When neutral C on the S site in Hf4C3S (P63/mmc) (48-atom supercell, referenced to the pure elements) is calculated with DFT-r2SCAN, the formation enthalpy is 2.36 eV.

When neutral interstitial Se in Bi2Se3 (R-3c) (selenium-rich, 30 atoms/cell) is calculated with MS0 (remark: doubtful: it includes the strain energy of another functional's geometry), the formation enthalpy is 0.78 eV.

We ran optB88-vdW on neutral As on the Pd site in PdLa2As2 (P63/mmc) (30-atom supercell, referenced to the pure elements) (remark: doubtful: it includes the strain energy of another functional's geometry) and found that its formation enthalpy is 1.38 eV.

When a neutral H interstitial defect in InPd2F8 (C2/m) (33-atom supercell, referenced to the pure elements) is calculated with r2SCAN+SOC (remark: doubtful: it includes the strain energy of another functional's geometry), the formation enthalpy is -0.67 eV.